{"formula": "amorphous Ga-Zn oxide (Ga:Zn = 2:1)", "case": "O atom (bonded to 2 Ga and 1 Zn; 3.17 Å from the defect) at an O vacancy (charge +2; the missing O was bonded to 3 Ga; nearest metals Ga at 1.7 Å, Ga at 1.9 Å, Ga at 2.5 Å, Ga at 3.3 Å and Zn at 3.3 Å)", "xc": "LAK on r²SCAN geometries", "remark": "such values missed their lab check; a learned potential made the glass; includes a lasting rearrangement of the glass", "oxygen-17 quadrupolar coupling C_Q [MHz]": 5.59}
{"formula": "HfN", "sg": "Fm-3m", "case": "free-standing 0.48 nm thick (110) film, 3 atomic layers", "xc": "PBEsol on rescaled r²SCAN geometries", "max. site magnetic moment [μB]": 0.24, "minimum local magnetic moment (negative if antiparallel to the largest) [μB]": -0.01, "signed sum of atomic magnetic moments in the 6-atom cell [μB]": 0.47}
{"formula": "C-doped GaSb (F-43m, 6.25% of Sb sites substituted, 1.1×10²¹ cm⁻³)", "case": "periodic impurity array (q = 0), undoped r2SCAN+rVV10 latt. params., w/o SOC", "xc": "LAK on r²SCAN geometries", "remark": "the same calculation in HSE06 missed its lab check", "optical band gap widening of the undoped host with the same number of holes in the rigid-band model [eV]": 0.706, "Drude effective mass for an equal density of holes in the rigid bands of the undoped host [m₀]": 0.354, "unscreened free-carrier plasma energy from rigid emptying of the undoped host's valence bands to the same hole concentration [eV]": 2.07}
{"formula": "the gas-phase abstraction ScCp2Cl + GeH3 → ScCp2 + GeH3Cl", "xc": "ωB97X-D3(BJ)", "net atomic charge of Sc in the first product by Hirshfeld partitioning [e]": 0.34, "newly formed Ge–Cl bond distance in product 2 [Å]": 2.15, "Mayer bond index for the Ge-Cl bond formed in the second product": 1.01, "Hirshfeld charge on Ge in the second product [e]": 0.33}
{"formula": "MgZnSe₂", "sg": "P4̄m2", "case": "interstitial Ti (Tiᵢ), chemically ordered alloy, elemental reservoirs (Δμi = 0 for all species)", "xc": "r²SCAN+rVV10 with HSE06 band edges", "remark": "a lower state may be missing; not checked against measurements", "midgap formation energy [eV]": 0.94, "stable charge state q at midgap EF [e]": 2}
{"formula": "fluorinated monoclinic HfO₂(001) with 7.6 × 10¹⁴ bridging F atoms/cm²", "case": "Si atom (bonded to 3 C and Cl) of intact adsorbed SiMe3Cl, surface coverage 0.95 nm⁻²", "xc": "HSE06 ΔSCF on r²SCAN+rVV10 geometries", "remark": "its lab check passed, but had no case like this; one of several forms of this termination; the surface is metastable, as it has a lower form; at best metastable, as a reacted form is lower", "Si 2p3/2 binding energy (referenced to the vacuum level of the adsorbate-free surface, calibrated to one measured line) [eV]": 107.22}
{"formula": "the aqueous cleavage of the Si-O bond of Si(OH)2F-OSi(OH)3 (a cluster model of SiO2) by HF2⁻", "case": "6 further explicit waters, etchant at 1 mol/L, associative path", "xc": "ωB97M-V/SMD//B3LYP-D4", "remark": "this method missed its lab check", "gas-phase electronic energy term in the Gibbs free energy barrier ΔG‡ at 25 °C [kJ/mol]": 41.3, "solvation part of ΔG_act (continuum model, T = 25 °C) [kJ/mol]": -11.4, "ZPE correction to the activation free energy at 25 °C [kJ/mol]": 2.4, "thermal correction to ΔH‡ at 25 °C (ZPE not included) [kJ/mol]": -1.6, "entropic component of the activation free energy (−TΔS, 25 °C) [kJ/mol]": 4.0}
{"formula": "gaseous Zr(tBu)(OMe)3", "case": "name: (tert-butyl)trimethoxozirconium", "xc": "ωB97X-D3(BJ)", "stockholder (Hirshfeld) charge on Zr [e]": 0.78, "t-butyl Hirshfeld charge [e]": -0.15, "net charge of each methoxo ligand from Hirshfeld analysis [e]": -0.21}
{"formula": "OH-terminated α-cristobalite SiO₂(101) with 4.9 single Si-OH groups per nm²", "case": "band of the Hf-O stretch of OH bonded to Hf (mixed with the motion of the slab's own bonds; the highest in wavenumber of 3 such; one mode per cell) at the reacting site before the step Hf-O-H* + InMe3 → Hf-O-InMe2* + CH4 (earlier: HfCl4 binds at O-H and loses Cl as HCl, then H2O replaces the grafted group's Cl with OH, releasing HCl (three times)), lateral cell size 1.6 nm²", "xc": "rev-vdW-DF2", "remark": "not checked against measurements; less sure, as it couples to atoms that were held", "infrared intensity I⊥ (per cell, field perpendicular to the surface plane) [km/mol]": 90}
{"formula": "3C-SiC:Be (F-43m, [Be] = 1.5×10²¹ cm⁻³, 3.12% of C sites)", "case": "periodic dopant array, charge state q = 0, cell fixed to the undoped r2SCAN lattice, local symmetry -42m, no SOC", "xc": "HSE06 on r²SCAN geometries", "remark": "not checked against measurements; another form is close in energy, and other methods may prefer it", "net magnetisation per impurity atom [μB]": 2, "local spin moment m_Be [μB]": 0.42, "magnetic moment on the ligands of Be [μB]": 0.42}
{"formula": "gas-phase dissociation IrCp(vtms)(CO)⁺ → Ir(vtms)(CO) + Cp⁺", "case": "vtms: vinyltrimethylsilane", "xc": "ωB97M-V//ωB97X-D3(BJ)", "remark": "not checked against measurements", "energy of dissociation at 0 K [eV]": 5.47}
{"formula": "amorphous multicomponent oxide with In, Ga and Zn cations in a mole ratio of 1:4:1", "case": "O atom (bonded to 3 Ga at 1.88 to 2.00 Å), pristine, quenched model 4", "xc": "r2SCAN", "remark": "such values missed their lab check; a learned potential made the glass; the sign means little, as η is near 1", "oxygen-17 quadrupolar coupling C_Q [MHz]": 3.17, "EFG tensor asymmetry": 1}
{"formula": "amorphous In-Ga-Zn oxide (In:Ga:Zn = 2:3:1)", "case": "Zn atom (bonded to 4 O; 3.45 Å from the defect) at an O vacancy (charge 0; the missing O was bonded to 2 Ga and 1 Zn; nearest metals Ga at 1.6 Å, Ga at 1.7 Å, Zn at 2.7 Å, Ga at 3.4 Å and Zn at 3.5 Å)", "xc": "r2SCAN", "remark": "such values missed their lab check; a learned potential made the glass; the sign means little, as η is near 1", "⁶⁷Zn quadrupolar coupling constant C_Q [MHz]": 12.7, "EFG tensor asymmetry": 0.97}
{"formula": "hydroxylated h-La₂O₃(0001) with 10.0 OH nm⁻²", "case": "C atom (bonded to O and 2 C) of intact adsorbed acetylacetone (enol), surface coverage 0.83 nm⁻²", "xc": "HSE06 ΔSCF on r²SCAN+rVV10 geometries", "remark": "its lab check passed, but had no case like this; one of several forms of this termination; the surface is metastable, as it has a lower form; at best metastable, as a reacted form is lower; a bond of the surface opens; a little less sure, as it converged slowly", "C 1s binding energy (referenced to the vacuum level of the adsorbate-free surface, calibrated to one measured line) [eV]": 290.11}
{"formula": "Al₂SiO₅ glass", "case": "one Kr atom, at one cell's bottleneck, in a ring of 4 Al, 2 Si and 6 O atoms, centred 1.93 Å from the nearest atom of the undisturbed glass, closest contact Kr to O 2.62 Å", "xc": "PBE0-D3(BJ) on r²SCAN+rVV10 geometries", "remark": "not checked against measurements; a learned potential made the glass; bonds of the glass change; one of the path's saddles is unconfirmed, so the barrier may be too low", "permeation energy barrier ΔE_perm (top of the easiest pathway through the glass, with the free gas as zero) [eV]": 3.08, "activation energy for diffusion, from the most stable site to the top of the easiest path through the glass [eV]": 2.54}
{"formula": "loss of one H atom from adsorbed BH₃ to the Mo(321) surface, leaving BH₂* and H*, at a fluorine precoverage of 10.8 atoms per nm²", "case": "simulation cell of 1.11 nm² in the surface plane", "xc": "optB88-vdW//rev-vdW-DF2", "remark": "not checked against measurements; the layer rearranges into a higher form than its reference, and a lower one may exist", "reaction energy at infinite separation of the adsorbed species [eV]": 0.09}
{"formula": "C(001)-(2×1):H", "case": "neutral S atom on C's site, 1.01 nm² slab cell", "xc": "rev-vdW-DF2//r²SCAN+rVV10", "remark": "r2SCAN+rVV10 missed its lab check; a carrier lies partly on the slab's underside; its electronic state is in doubt", "layer-9-to-top-layer segregation energy, negative values favour segregation [eV]": -7.24, "E_seg, 9th → 3rd layer, between dimer rows (negative if favorable) [eV]": -2.19, "energy of the atom in the fourth layer between the dimer rows relative to the ninth layer [eV]": -1.39, "E(layer 4, under a dimer row) − E(layer 9) [eV]": -0.06, "E_seg, 9th → 6th layer (negative if favorable) [eV]": -0.21, "E_seg (layer 9 → layer 1), with that site's H released as ½ H₂(g), negative if favorable [eV]": -7.40}
{"formula": "Si", "case": "O–Pt defect pair (Oᵢ–Pt_Si), ground-state structure at each charge state q", "xc": "HSE06", "remark": "a charge isn't stable at this strain", "E_f(ε) − E_f(0) for charge state q = -1 with EF at the VBM, biaxial strain ε = -2% in the (001) plane, most favorable orientation [meV]": -163}
{"formula": "fcc Ir Σ27 (1 4̄ 1)/(1̄1 4̄ 5) asymmetric grain boundary (θ = 35.4°) with interstitial O", "case": "position 3 in the MLIP stability order of 123 sites (most stable = 1), coverage of 1.06 solute atoms per nm²", "xc": "r²SCAN + Landauer transport", "remark": "this method missed its lab check on pure metals' clean boundaries; the solute changed the boundary's structure", "segregation-induced change in GB specific resistance [fΩ m²]": 0.001, "areal resistance [fΩ m²]": 0.623, "R̄ (incident from (1 4̄ 1) grain) [%]": 56.3, "R̄ (incident from (1̄1 4̄ 5) grain) [%]": 55.5, "areal Landauer conductance [×10¹⁵ S/m²]": 0.8974}
{"formula": "CoAl", "sg": "Pm3̄m", "case": "under uniaxial tension along [100], all other stress components relaxed", "xc": "RPBE", "true stress σ at a tensile strain of 1% [GPa]": 1.71, "true stress σ at a tensile strain of 2.5% [GPa]": 3.84, "true stress σ at a tensile strain of 5% [GPa]": 6.78, "true stress σ at a tensile strain of 7.5% [GPa]": 9.26, "true stress σ at a tensile strain of 10% [GPa]": 11.4, "true stress σ at a tensile strain of 12.5% [GPa]": 12.8}
{"formula": "amorphous multicomponent oxide with In, Ga and Zn cations in a mole ratio of 1:2:1", "case": "O atom (bonded to 3 Ga at 1.88 to 1.95 Å), pristine, quenched model 7", "xc": "r2SCAN", "remark": "such values missed their lab check; a learned potential made the glass", "oxygen-17 quadrupolar coupling C_Q [MHz]": 6.38, "EFG tensor asymmetry": 0.06}
{"formula": "ScF3(100) at its fivefold site", "case": "reaction Sc(tfac)3* → Sc vacancy + Sc(tfac)3(g) (tfac = trifluoroacetylacetonate) at a top Sc atom (originally bonded to 5 F), 1.62 nm² cell", "xc": "ωB97M-V//r²SCAN+rVV10", "remark": "not checked against measurements; a state may be metastable; crowded by its periodic images; includes a rearrangement of the surface; the vacancy's form may be peculiar to r2SCAN+rVV10", "E_des(etch product) [eV]": 3.23}
{"formula": "In at the (10-13)[1-210] symmetric tilt grain boundary in hcp Ru", "case": "one solute atom per 0.67 nm²", "xc": "PBEsol", "remark": "only its sign in r2SCAN was checked against measurements", "ΔW_sep per solute atom (Rice-Wang), solute at the most stable site of either fracture surface, negative for embrittlement [eV]": -2.02}
{"formula": "amorphous In-Ga-Zn oxide (In:Ga:Zn = 1:3:2)", "case": "Ga atom (bonded to 4 O; 3.58 Å from the defect) at interstitial H (charge -1; as H on metal; nearest metals Zn at 1.7 Å, Zn at 1.7 Å, Ga at 2.6 Å, Ga at 3.0 Å and Zn at 3.6 Å)", "xc": "r2SCAN", "remark": "not checked against measurements; a learned potential made the glass; usually not the lowest form at this charge; without the cell's charged background, about 0.2 eV higher per unit of positive charge; with the core hole its sign may differ", "Ga 1s BE shift (initial state only) vs. mean Ga BE of the defect-free film [eV]": 0.06, "initial-state Ga 1s core-level shift (CLS) from the same atom's binding energy in the pristine structure [eV]": -0.05}
{"formula": "orthorhombic (Pca2_1) HfO₂(111) ferroelectric capacitor with Ru(0001) electrodes at zero bias", "case": "6 cation planes thick, hcp Ru strained to fit the film, abrupt single-domain model, polarization counted from cubic fluorite, with 1/2 F added for each outermost cation at its top interface, polarized away from the top interface", "xc": "r²SCAN+rVV10", "remark": "not checked against measurements", "P⊥ (E = 0, mid-film structure, vs. cubic fluorite) [μC cm⁻²]": 29.3, "electric flux density D at mid-thickness of the film [μC cm⁻²]": 28.6, "out-of-plane strain at the film center relative to bulk with the same in-plane lattice parameters [%]": 0.1, "bulk ⟨Δz⟩ (mean out-of-plane polar cation–anion offset) [Å]": 0.17}
{"formula": "O interstitial near where Al₂SiO₅ meets the (0001) face of GaN", "case": "1.3 Å into the GaN from interface 2, the N face, (000-1), of GaN against Al2SiO5, bonded to 4 Ga at charge +2, bonded to 3 Ga at charge -2", "xc": "TASK", "remark": "one site in one model; a metastable level in HSE06; includes a wider rearrangement of the stack; the same calculation in HSE06 missed its lab check", "energy of the 0/-1 transition level relative to the valence-band edge of GaN [eV]": 2.34, "energy of the -1/-2 transition level relative to the valence-band edge of GaN [eV]": 1.91}
{"formula": "reaction Pt(CH2CHCH2)2* → Pt(CH2CHCH2)* + CH2CHCH2* on Si-terminated PtSi(011) (axes b < a < c) precovered with 3.8 CH2CHCH2 per nm²", "case": "simulation cell of 1.58 nm² in the surface plane", "xc": "optB88-vdW//rev-vdW-DF2", "remark": "the same calculation in rev-vdW-DF2 missed its lab check on clean surfaces' barriers; the layer rearranges into a higher form than its reference, and a lower one may exist; any barrier to entering the layer is left out; no saddle, and the path may rise further", "highest energy on the proposed pathway, relative to the vapor-phase reactant [eV]": -2.45}
{"formula": "the reaction CoH(PF3)4* → CoH(PF3)3* + PF3* on Co/Si-terminated CoSi(100) precovered with 14.1 Si per nm²", "case": "1.56 nm² cell", "xc": "harmonic transition-state theory on RPBE//rev-vdW-DF2", "remark": "may be too fast, as any rise to the separated fragments isn't counted", "log10 of the fraction of gas-phase collisions with the surface that lead to reaction at 300 °C": -25.1}
{"formula": "aqueous oxidation of the Ge-Ge bond of Ge(OGeH3)3-GeH3 (a cluster model of germanium under its native oxide) by peracetic acid", "case": "microsolvated by 3 additional H2O, c(etchant) = 1 mol/L, oxidation in multiple steps", "xc": "r²SCAN-D4/SMD//B3LYP-D4", "remark": "this method missed its lab check; B3LYP-D4 and ωB97M-V disagree, so the saddle may be misplaced; ωB97M-V's barriers for Ge and SiGe are far above those from measured etch rates", "Gibbs free energy barrier at 25 °C (largest rise from the reactants or any preceding minimum) [kJ/mol]": 68.7, "common logarithm of the transition-state theory (TST) rate per bond per second in 1 molar etchant at 25 °C": 0.8}
{"formula": "GaAlSb2", "sg": "P-4m2", "case": "interstitial B, an ordered alloy, in the growth that favours it most, with chemical potentials relative to the elements of 0 eV for B", "xc": "r²SCAN+rVV10 with HSE06 band edges", "remark": "a lower state may be missing; not checked against measurements", "defect formation energy ΔHD,q (q = -1, EF = EV) [eV]": 4.54}
{"formula": "Si-H bond oxidation by H₂O₂ in aqueous solution (Si cluster model Si(SiH₃)₃-H)", "case": "concerted oxidation with 6 additional explicit waters, etchant concentration 1 mol L⁻¹", "xc": "ωB97M-V/SMD//B3LYP-D4", "remark": "this method missed its lab check", "G(reactant complex) − G(separated reactants) at 25 °C [kJ/mol]": 30.0, "Gibbs free energy of the transition state (Si–O and H–O formation, Si–H and O–O cleavage) relative to the separated reactants at 25 °C [kJ/mol]": 147.1, "ΔG of the product complex vs. separated reactants (25 °C) [kJ/mol]": -373.5}
{"formula": "surface reaction Hf(CH₂)(CH₃)* → Hf(CH₃)* + CH₂* on the Si termination of HfSi(210) indexed with b < c < a", "xc": "harmonic transition-state theory on r²SCAN+rVV10//rev-vdW-DF2", "remark": "the same calculation in rev-vdW-DF2 missed its lab check on barriers", "log10 of the forward rate coefficient in s⁻¹ at 200 °C": -2.1, "log10 of the forward rate coefficient in s⁻¹ at 300 °C": 0.5, "log10 of the forward rate coefficient in s⁻¹ at 400 °C": 2.3, "log10 of the backward rate constant in site⁻¹ s⁻¹ at 300 °C and unit coverages": 5.4}